Simulation summary

formula; case; theory; remark; result
reaction RhCp(CO)2(g) + 5/2 O3(g) → Rh(s) + 3/4 CpH(g) + CO2(g) + 9/4 CO(g) + 5/2 O2(g) + 1/4 H2O(g); -; RPBE//rev-vdW-DF2; this method missed its lab check, putting depositions too far uphill; "ΔE_elec of reaction -7.18 eV; reaction Gibbs energy at 200 °C with all gaseous species at partial pressures of 1 bar -9.48 eV; reaction Gibbs energy at 300 °C with all gaseous species at partial pressures of 1 bar -9.94 eV; reaction Gibbs energy at 400 °C with all gaseous species at partial pressures of 1 bar -10.40 eV"
ionizing electron–MgH(OH) collision producing MgH + OH⁺ + 2e in the gas phase; -; ωB97M-V//ωB97X-D3(BJ); not checked against measurements; 0 K thermochemical limit for the reaction 17.75 eV
Si(110) with H termination away from the reaction site; "reaction AsH3(g) → AsH2* + H* (dissociative adsorption; AsH2 goes to the Si atom and H to the Ge atom) at two bonded surface atoms (bare Si and bare Ge), cell cross-section 1.25 nm² parallel to the surface"; transition-state theory on HSE06-D3(BJ)//r²SCAN+rVV10; r2SCAN+rVV10 missed its lab check on barriers; "log10 r (r in s⁻¹ per free site), from the gas phase at 1 Torr and 600 °C 4.2; log10 r (r in s⁻¹ per free site), from the gas phase at 1 Torr and 800 °C 4.0; log10 r (r in s⁻¹ per free site), from the gas phase at 1 Torr and 1000 °C 3.8; base-10 logarithm of the rate constant (s⁻¹) at 400 °C, with the adsorbed state as the initial state 8.5; base-10 logarithm of the rate constant (s⁻¹) at 600 °C, with the adsorbed state as the initial state 9.5; base-10 logarithm of the rate constant (s⁻¹) at 800 °C, with the adsorbed state as the initial state 10.1"
bare TiN(100) surface; CF3COOH adsorbed, cell footprint 1.16 nm²; transition-state theory on r²SCAN+rVV10; not checked against measurements; "Ea(molecular desorption, 250 °C) in the Arrhenius rate law 1.66 eV; log10 of the attempt frequency for molecular desorption in s⁻¹ at 250 °C 18.3; decadic logarithm of the molecular desorption rate constant in s⁻¹ at 150 °C -1.4; decadic logarithm of the molecular desorption rate constant in s⁻¹ at 250 °C 2.4; decadic logarithm of the molecular desorption rate constant in s⁻¹ at 350 °C 4.9; decadic logarithm of the molecular desorption rate constant in s⁻¹ at 450 °C 6.7"
the reaction Mo(CH3)Cl3* → MoCl3* + CH3* on Mo(110); -; harmonic transition-state theory on RPBE//rev-vdW-DF2; "a bond is so stretched that an adsorbate may be little more than its pieces; further bonds break past the saddle"; "log10 of the forward rate constant in s⁻¹ at 200 °C 10.3; log10 of the forward rate constant in s⁻¹ at 300 °C 10.8; log10 of the forward rate constant in s⁻¹ at 400 °C 11.1"
(2×1)-reconstructed Si(100) surface with each dimer atom capped by one Cl; "F atom (in F4Hf; bonded to Hf, and to Si of the surface) of reacted HfF4 (turned into ClF4Hf (with Cl from the slab, on Si)), θ = 0.85 nm⁻²"; PBEsol ΔSCF on r²SCAN+rVV10 geometries; "its lab check passed, but had no case like this; other products may be lower"; F 1s core-level binding energy (CLBE, from the surface's pre-adsorption vacuum level, aligned to one measured peak) 691.80 eV
ZrO₂ (polar orthorhombic Pca2₁) doped with Sc on 6.25% of the cation sublattice and charge-balanced by vacancies on 1.56% of O sites; (111) film, biaxial strain ε = -1%, one Zr₃₀Sc₂O₆₃ quasirandom cell, lowest-lying unconstrained +P to −P path found, 32 f.u.; r²SCAN+rVV10; -; "VTS per cation 33.60 Å3; calculated VBM–CBM gap (at the transition state) 4.23 eV"
gaseous formaldehyde (HCHO); O atom (bonded to C), isolated molecule; r²SCAN+rVV10; -; bonded O–C distance 1.20 Å